Simulation summary

* 4H-SiC in P63mc, C-site P next to Si-site Mg, 4H polytype, charge +1, spin 1, on the quasi-cubic site of C and the quasi-cubic site of Si, about Cs symmetry, nucleus: Mg with 4 C at 2.02 to 2.44 Å and 1 P at 2.36 Å, part of the defect, 2.11 Å from the atom with the most spin: DD-PBE0 on HSE06 geometries ²⁵Mg NQCC -12.9 MHz, local spin population from Voronoi analysis 0.095 electrons
* SiF4 on a fluorinated bixbyite In2O3(111) slab with 3.4 F in bridging sites per nm², molecular adsorption, coverage 0.56 nm⁻²: ωB97M-V//r²SCAN+rVV10 (remark: not checked against measurements; a bond of the surface opens) E_slab+ads − E_slab − E_ads,free -1.15 eV
* aqueous conversion of [Cu(HO2)(H2O2)(O2)(H2O)] (square planar, triplet, ligand bound by 2 O and 1 OH, protonated at O ×2 and coordinated O) to [Cu(HO2)(H2O2)(O2)(H2O)] (square pyramidal, triplet, ligand bound by 3 O and 1 OH, protonated at O ×2 and coordinated O), ligand, in any protonation state: peroxide: LC-ωPBE-D3(BJ)/SMD//B3LYP-D4 with no outer waters (remark: not checked against measurements; a ligand is largely a radical, so the oxidation state is only formal) standard Gibbs energy change at 25 °C -13.1 kJ mol⁻¹
* amorphous In-Ga-Zn-O (In:Ga:Zn = 10:1:1), O atom (bonded to 3 In; 3.25 Å from the defect) at interstitial H (charge -1; as H on metal; nearest metals In at 1.8 Å, In at 2.6 Å, In at 2.9 Å, In at 3.0 Å and In at 3.1 Å): LAK on r²SCAN geometries (remark: such values missed their lab check; a learned potential made the glass; the structure isn't a minimum in HSE06; usually not the lowest form at this charge) ¹⁷O quadrupolar coupling constant C_Q 3.00 MHz
* Si(100)-(2×1), with one H on each dimer atom, etch step (*Si)2(*SiH)Si• + Cl2(g) → (*Si)2(*SiH)SiCl + Cl(g) (the dangling bond taking Cl from Cl2), 1.18 nm² cell: RPBE//r²SCAN+rVV10 (remark: r2SCAN+rVV10 missed its lab check on barriers; semilocal DFT tends to lower or remove radicals' barriers) Ea (from the adsorbed state) 0.14 eV
* reaction Ni(dmap)2* → Ni(dmap)* + dmap* on Ni/Si-terminated NiSi(111), dmap: 1-dimethylamino-2-propoxide: RPBE//rev-vdW-DF2 (remark: this method puts whole depositions too far uphill) reaction energy E_rxn, non-interacting separate adsorbates -1.03 eV
* monoclinic ZrO2 in P21/c, Zr-site Ga next to O-site Cl, charge +1, spin 1/2, on the O site with 3 Zr at a mean 2.09 Å, about C1 symmetry, nucleus: O with 2 Zr at 2.05 to 2.11 Å and 1 O at 2.26 Å, with the most spin: HSE06 (remark: this charge is never the stable one) ¹⁷O principal hyperfine coupling constant (smallest in magnitude) 46.8 MHz, principal component of A(¹⁷O) with the second-largest magnitude 48.7 MHz, ¹⁷O principal hyperfine coupling constant (largest in magnitude) -254 MHz, core correction A1c to the ¹⁷O Fermi-contact hyperfine coupling 86.9 MHz
* Ta replacing Si at the coincidence-lattice interface between Si-terminated CoSi2(111) and N-terminated TaN(0001) in the WC structure, 1 solute per 0.86 nm², 7:12 surface unit cell match, twist angle 10.9°, TaN strain -2.2% and -2.2%: PBEsol (remark: the same calculation in r2SCAN missed its lab check; an idealized interface, with no sites tried inside the TaN; a lower structure may exist; the clean interface may be only metastable; the conductor would break within itself first; the fracture surfaces are metastable) free-surface minus interface segregation energy per solute atom (Rice-Wang, negative = embrittling), with the solute on the CoSi2 fracture surface 1.29 eV
* hexagonal La2O3 in P-3m1, Hf on La's site next to Zr on La's site, charge +1, spin 1/2, about Cs symmetry, nucleus: La with 7 O at 2.39 to 2.65 Å, 4.0 Å from the atom with the most spin, mean of 2 alike: HSE06 (remark: this charge is never the stable one; the isotropic part lacks core polarization) A_iso(¹³⁹La) 19.3 MHz, ¹³⁹La dipolar hyperfine term A_dip (A∥ = A_iso + 2A_dip) 0.49 MHz
* wurtzite GaN, Ga-site Fe next to Ga-site Cd, minimum-energy configuration at every charge state: r2SCAN (remark: not checked against measurements) minimum principal component of the elastic dipole tensor for q = 0 (positive = expansive) 6.0 eV, intermediate eigenvalue of the elastic dipole tensor in charge state 0 (positive for lattice expansion) 11.4 eV, elastic dipole tensor, max. principal value (q = 0, > 0 for expansion) 11.5 eV
* the reaction SiH2Cl2* → SiH2Cl* + Cl* on Si-terminated Mo3Si(110) precovered with 3.0 CO per nm², 1.35 nm² cell: optB88-vdW//rev-vdW-DF2 (remark: not checked against measurements; an adsorbed state may be short-lived; it may split as it lands) reaction energy E_rxn, non-interacting separate adsorbates -0.10 eV
* hydroxylated monoclinic HfO2(-111), with 2.3 terminal OH and 2.3 bridging OH per nm², band of the Hf-O stretch of O bonded to Hf and Mo (mixed with the antisymmetric Hf-O stretch of O bonded to three Hf and Mo; Mo-O stretch of O bonded to three Hf and Mo; one mode per cell) at the reacting site before the step O-H* + O-MoO2Cl* → (O)2MoO2* + HCl (earlier: MoO2Cl2 binds at O-H and loses Cl as HCl), 1.3 nm² cell: PBEsol (remark: other bonds also changed, which the equation doesn't show) average bond length for the stretching mode 2.196 Å